DFT (r2SCAN) gives antimony(III) oxide fluoride [#76] a ΔH$_{f}$ of -1.86 eV/atom.
DFT (r2SCAN) predicts that BaSrZnGe [#216] has a volume of 30.9 A^3/atom.
DFT (r2SCAN) gives AuO [#88] a B$_{0}$ of 121 GPa.
DFT (r2SCAN) predicts that pyrite-type osmium ditelluride has a ΔH$_{f}$ of -0.13 eV/atom.
DFT (r2SCAN) predicts that Na$_{8}$PdGa [#129] has a calculated density of 1.84 g cm⁻³, a decomposition energy ΔE$_{d}$ (compound minus competing phases) of 26 meV atom⁻¹, an energy of cohesion of 1.67 eV/atom and an electronic density of states at the Fermi level N(E$_{F}$) of 0.39 per eV per atom.
DFT (r2SCAN) gives Li$_{5}$Ta$_{3}$O$_{10}$ [#2] a volume of 10.7 A^3/atom.
DFT (r2SCAN) predicts that La$_{2}$ZnO$_{2}$ [#139] has a calculated density of 5.69 g cm⁻³, a decomposition energy ΔE$_{d}$ (compound minus competing phases) of 92 meV atom⁻¹, an energy of cohesion of 5.49 eV/atom and an electronic density of states at the Fermi level N(E$_{F}$) of 0.50 per eV per atom.
DFT (r2SCAN) predicts that HgZn$_{2}$S$_{3}$ [#43] has a magnetic moment per atom of 0.00 Bohr magnetons per atom.